Computed values

Within RPBE//rev-vdW-DF2, COOH on Pt(111) (remark: the same calculation in rev-vdW-DF2 missed its lab check) is found to have a formation energy referenced to gas-phase H2O, CH4 and H2 of 2.22 eV.

Within HSE06 (relaxed in HSE06), interstitial O2 in low-density a-InGaZnO4 (5.24 g/cm³) (at a void-edge site hosting molecular O2 (S = 1) at q = 0, neither O coordinated to a metal, EF = EC, O2 gas reference) (remark: a learned potential made the glass; not checked against measurements, and a related check on crystals missed; without dispersion; one site in one model; includes a lasting rearrangement of the glass) is found to have an E^f (q = -2) of -1.37 eV.

interstitial O2 in a-InGaZnO with In:Ga:Zn = 1:3:2 (at a void-edge site hosting molecular O2 (S = 1) at q = 0, neither O coordinated to a metal, EF = EC, O2 gas reference) was studied in HSE (remark: a learned potential made the glass; not checked against measurements, and a related check on crystals missed; without dispersion; one site in one model), where its E^f (q = 0) equals 1.14 eV, its E^f (q = -1) equals 0.50 eV and its E^f (q = -2) equals 0.15 eV.

a substitutional nitrogen impurity (N_O) in an amorphous oxide of In and Zn in the atomic ratio 1:5 (O site, originally CN = 4 with r(O–Zn) = 2.00, 2.11 Å and r(O–In) = 2.15, 2.21 Å, EC − EF = 0, w.r.t. ½N2 and ½O2) was studied in DD-PBE0 (remark: a learned potential made the glass; not checked against measurements, and a related check on crystals missed; one site in one model), where its E^f (q = +1) equals 5.31 eV and its E^f (q = -1) equals 3.93 eV.

CCHCH2CCCH2CH2CHO on Ir(211) was studied in RPBE//rev-vdW-DF2 (remark: the same calculation in rev-vdW-DF2 missed its lab check), where its formation energy referenced to gas-phase CH4, H2O and H2 equals 9.59 eV.

Within optB88-vdW//rev-vdW-DF2, Mo(PF3)3* on Si-terminated Mo3Si(110) (remark: the same calculation in rev-vdW-DF2 missed its lab check) is found to have an E_f (vs. Mo(s), HF(g), PH3(g), H2(g)) of -7.94 eV.

Within optB88-vdW//rev-vdW-DF2, RhF(ads) on Si-precovered Rh(111) with an Si areal density of 15.9 × 10^14 cm⁻² (A = 1.01 nm²) (remark: the same calculation in rev-vdW-DF2 missed its lab check on clean surfaces) is found to have a ΔEf (vs. Rh(s), HF(g), H2(g)) of -0.60 eV and an adsorption energy difference from the bare surface (positive if weaker) of -1.53 eV.

Within DD-PBE0, V_O in amorphous In-Ga-Zn-O (In:Ga:Zn = 5:1:6 at. ratio) (averaged over sites, EF = CBM, ½O2 reference) (remark: a learned potential made the glass; not checked against measurements) is found to have an E^f (q = +2) of 3.42 eV.

Within HSE, near-interface oxygen vacancy in a-SiO2/a-InGaZnO4 (with the Fermi level at the a-InGaZnO4 VBM and O2 molecules as reference state, 3.0 Å into a-SiO2 from interface 2, 2 silicon neighbors) (remark: one site in one model; not checked against measurements) is found to have a defect formation energy E_f for q = +1 of 3.38 eV and a defect formation energy E_f for q = 0 of 5.85 eV.

Within optB88-vdW//rev-vdW-DF2, Ru(10-15) with adsorbed cyclo-C(CH2CH3)CCHCHCH (remark: the same calculation in rev-vdW-DF2 missed its lab check) is found to have an E_form using CH4 gas and H2 gas as references of 4.91 eV.

Within DD-PBE0, fluorine substituting for oxygen in amorphous indium gallium zinc oxide (In:Ga:Zn = 1:1:2) (EF at CBM, vs. ½F2 and ½O2, original O-site coordination: 1 Zn (1.97 Å) + 3 In (2.12, 2.17, 2.30 Å)) (remark: a learned potential made the glass; not checked against measurements; one site in one model; includes a lasting rearrangement of the glass) is found to have an E^f (q = -1) of -0.62 eV.

Within rev-vdW-DF2, CH3N(CH3)NH adsorbed on Hf/N-terminated HfN(100) (remark: this method missed its lab check; the program warned about an electronic state) is found to have a formation energy referenced to gas-phase CH4, NH3 and H2 of 1.49 eV.